DFT results

Formula & Symmetry & Case & Functional & Remark & Ge 2p BE shift vs. pristine crystal [eV] & Initial-state Ge 2p binding-energy shift with respect to the pristine crystal [eV] & Final-state term of the Ge 2p CLS (referenced to the defect-free bulk) [eV] \\
\hline
diamond-cubic Ge & Fd-3m & N on Ge's site next to interstitial F, at the measured lattice, charge 0, atom: Ge with 1 N at 1.96 Å and 3 Ge at 2.44 to 2.54 Å, 2.0 Å from the defect & r2SCAN ΔSCF & such values missed their lab check; one k-point can split like atoms by about 0.3 eV & 0.40 & 0.28 & 0.12 \\